At the PET-OMat-S (machine-learned potential) level, a two-dimensional crystal of SnVS₄ (-2% uniaxial strain in its plane, at right angles to a shortest lattice vector) shows a strain energy of 3.141 meV per atom and a uniaxial stress (tension positive) of -1.406 N/m.
At the DFT (LDA) level, Sb4SeTe5 [R-3m] (-2.25% biaxial strain in the (001) plane, other dimensions held) shows a strain energy of 11.37 meV per atom and a direction-averaged in-plane stress σ_ip (positive for tension) of -2.767 GPa.
At the CHGNet 0.3.0 (machine-learned potential) level, ScBi2FeO6 [R3] (+1% biaxial strain in the (0001) plane) shows a strain energy of 1.688 meV per atom and a direction-averaged in-plane stress σ_ip (positive for tension) of 1.994 GPa.
At the DFT-PBEsol level, Si₂GeO₆ [C222, #21] (+1% uniaxial strain along [100]) shows a strain energy of 0.477 meV per atom and a uniaxial stress (+ tensile, − compressive) of 1.188 GPa.
At the DFT-PBEsol level, ordered Hf₀.₅Zr₀.₅O₂ [P4̄m2, #115] (+0.8% uniaxial strain along [110]) shows a strain energy of 0.881 meV per atom and a uniaxial stress (+ tensile, − compressive) of 3.540 GPa.
According to DFT-PBE, CuCo2AlO4 [C2/m] (+2% biaxial strain in the (001) plane) (remark: doubtful) has a strain energy of 8.135 meV per atom.
According to GFN1-xTB (tight binding), CuPt-ordered Ga₀.₅Al₀.₅As (+3% uniaxial strain along [0001]) has a strain energy of 5.903 meV per atom and a uniaxial stress (+ tensile, − compressive) of 2.742 GPa.
At the PET-MAD-S 1.6 (machine-learned potential) level, Nb₂CN [Cmmm, #65] (+2.25% shear strain between [010] and [001]) shows a strain energy of 0.324 meV per atom and a τ_shear of 1.032 GPa.